| Crystal | Case | Method | Remark | Mo 3d5/2 binding energy (referenced to the Fermi level, calibrated to one measured line) [eV] | Binding energy offset of the molybdenum 3d5/2 photoemission peak from the substrate's own peak [eV] |
|---|---|---|---|---|---|
| bare Mo(110) | surface Mo atom (bonded to 10 Mo, and to S of the adsorbate; 0.1 Å above the adsorbate-free surface's top heavy atom; one of 2 alike) beside intact adsorbed MeSH, coverage 0.89 per nm² | RPBE ΔSCF on r2SCAN+rVV10 geometries | its lab check passed, but had no case like this; at best metastable, as a reacted form is lower | 227.71 | -0.18 |